Computed values

At the ωB97M-V/SMD//B3LYP-D4 with no outer waters level, [Ce(C2O4)3(H2O)2]3− in water (distorted dodecahedral, doublet, ligand bound by 6 carboxyl O; ligand, in any protonation state: oxalate) shows a minimum Wiberg bond order between Ce and a carboxyl O of the ligand of 0.36, a maximum bond order (Wiberg) between Ce and a coordinated carboxyl O of 0.39, a min. Ce–O(aqua) Wiberg bond order (WBO) of 0.24 and a WBI_max(Ce–OH₂) of 0.25.